Calculated properties

NiLaAsN (P4/nmm) was studied in r2SCAN meta-GGA, where its principal component of the electric field gradient at the lanthanum site equals -6.85 ×10²¹ V/m², its EFG asymmetry (La) equals 0.00, its La quadrupolar coupling constant C_Q (absolute value) equals 34.1 MHz, its highest-frequency La NQR line equals 7.31 MHz, its principal component of the electric field gradient at the nickel site equals 0.77 ×10²¹ V/m² and its EFG asymmetry (Ni) equals 0.00.
Within r2SCAN meta-GGA, PuAg2CaS4 (I-4m2) is found to have a g(E_F) of 0.42 per eV per atom.
Within r2SCAN meta-GGA, Al2GaSc9 (P4/mmm) (remark: metallic, and in good metals electrons carry most of the heat) is found to have a B/G of 1.45, a speed of longitudinal sound waves of 6.10 km/s, a v_t of 3.66 km/s, an average acoustic velocity of 4.05 km/s, a θ_Debye of 432 K and a glass limit of κ_lat of 0.96 W/m-K.
IrNdSi (P2_13) was studied in r2SCAN meta-GGA, where its cell volume per atom equals 21 Å^3/atom.